DFT-r2SCAN gives AgCa in No. 63 (remark: not checked against measurements) an open-sheet share of the Fermi surface area of 100 %.
DFT-r2SCAN gives HfPRu in No. 189 (remark: not checked against measurements; the lattice has imaginary phonons at 295 K in one or more functionals) an open-sheet share of the Fermi surface area of 57 %, a S_h,closed/S_FS (area ratio, closed hole pockets to total Fermi surface) of 38 % and a relative Fermi surface area of closed electron-like pockets of 4 %.
DFT-r2SCAN gives BePd₂ in No. 139 (remark: not checked against measurements) an open-sheet share of the Fermi surface area of 100 %.
DFT-r2SCAN gives Al4Ca in I4/mmm (remark: not checked against measurements) a S_h,closed/S_FS (area ratio, closed hole pockets to total Fermi surface) of 47 %, an open-sheet share of the Fermi surface area of 39 % and a relative Fermi surface area of closed electron-like pockets of 14 %.
DFT-r2SCAN gives bcc lithium metal (remark: not checked against measurements) a relative Fermi surface area of closed electron-like pockets of 100 %.
DFT-r2SCAN gives rock-salt titanium nitride (remark: not checked against measurements) an open-sheet share of the Fermi surface area of 89 % and a relative Fermi surface area of closed electron-like pockets of 11 %.
DFT-r2SCAN gives Heusler LiNi₂Sn (remark: not checked against measurements; the lattice has imaginary phonons at 295 K in one or more functionals) an open-sheet share of the Fermi surface area of 81 % and a S_h,closed/S_FS (area ratio, closed hole pockets to total Fermi surface) of 20 %.
DFT-r2SCAN gives C49 hafnium disilicide (remark: not checked against measurements) an open-sheet share of the Fermi surface area of 80 % and a relative Fermi surface area of closed electron-like pockets of 20 %.
DFT-r2SCAN predicts that B₂Ta₃ in No. 127 (remark: not checked against measurements) has an open-sheet share of the Fermi surface area of 78 %, a S_h,closed/S_FS (area ratio, closed hole pockets to total Fermi surface) of 18 % and a relative Fermi surface area of closed electron-like pockets of 3 %.
DFT-r2SCAN predicts that TiCr2 in Fd-3m (remark: not checked against measurements) has an open-sheet share of the Fermi surface area of 64 % and a S_h,closed/S_FS (area ratio, closed hole pockets to total Fermi surface) of 35 %.
DFT-r2SCAN gives NiSi in Pmmn (with the a axis shorter than b) (remark: not checked against measurements) a S_h,closed/S_FS (area ratio, closed hole pockets to total Fermi surface) of 41 % and a relative Fermi surface area of closed electron-like pockets of 59 %.
DFT-r2SCAN predicts that Cu2Sb in P4/nmm (remark: not checked against measurements) has an open-sheet share of the Fermi surface area of 80 %, a S_h,closed/S_FS (area ratio, closed hole pockets to total Fermi surface) of 18 % and a relative Fermi surface area of closed electron-like pockets of 2 %.
DFT-r2SCAN gives h-Al₂Ti (with the a axis shorter than b) (remark: not checked against measurements) an open-sheet share of the Fermi surface area of 89 %, a S_h,closed/S_FS (area ratio, closed hole pockets to total Fermi surface) of 8 % and a relative Fermi surface area of closed electron-like pockets of 3 %.
DFT-r2SCAN gives B19 AuCd in No. 51 (remark: not checked against measurements) an open-sheet share of the Fermi surface area of 97 %, a relative Fermi surface area of closed electron-like pockets of 2 % and a S_h,closed/S_FS (area ratio, closed hole pockets to total Fermi surface) of 1 %.
DFT-r2SCAN gives LiPd₂Sn in No. 225 (remark: not checked against measurements; the lattice has imaginary phonons at 295 K in one or more functionals) an open-sheet share of the Fermi surface area of 79 % and a S_h,closed/S_FS (area ratio, closed hole pockets to total Fermi surface) of 21 %.
DFT-r2SCAN gives Heusler AlCu₂Zr in No. 225 (remark: not checked against measurements) an open-sheet share of the Fermi surface area of 100 %.